{"compound": "Mo2Ga2C", "space_group": "P-3m1", "method": "r²SCAN", "magnetic moment [μB per atom]": 0.00}
{"compound": "Cs8Hf4Se11", "space_group": "C2", "system": "without spin polarization", "method": "r2SCAN+rVV10", "density [g/cm³]": 5.14, "cohesive energy [eV/atom]": 4.24}
{"compound": "Ni4AuAl3", "space_group": "P4/mmm", "method": "r²SCAN", "magnetic moment [μB per atom]": 0.00}
{"compound": "Cu2MgSiTe4", "space_group": "I-4", "system": "neutral Te vacancy", "method": "r2SCAN+rVV10", "change of the net moment by a vacancy [μB]": 0.00}
{"compound": "Rb3GaSe3", "space_group": "C2/m", "method": "r2SCAN+rVV10", "volume [Å³ per atom]": 34.6}
{"compound": "Mn2As3O6Br", "space_group": "P2/c", "method": "r2SCAN+U+rVV10", "largest atomic moment [μB]": 4.17, "magnetisation [T]": 0.00, "lead of parallel spins over the best other order [meV per magnetic atom]": -12}
{"compound": "Lu17Al6MoO36", "space_group": "P1", "method": "PBE0", "calculated band gap [eV]": 4.31}
{"compound": "InSiSe3", "space_group": "R-3", "method": "HSE06+D3", "volume [Å³ per atom]": 23.6}